Compound  Case  Theory  Wiberg bond order of the Cd–N(amine) bond  Wiberg bond order from Cd to the ligand's alcohol OH  Cd–OH₂ bond order (Wiberg)
[Cd(C2H7NO)2(H2O)2]2+ cation in aqueous media  distorted octahedral, singlet, ligand bound by 2 alcohol OH and 2 amine N, protonated at coordinated alcohol O ×2; ligand, in any protonation state: ethanolamine  ωB97M-V/SMD//B3LYP-D4 with no outer waters  0.20  0.06  0.09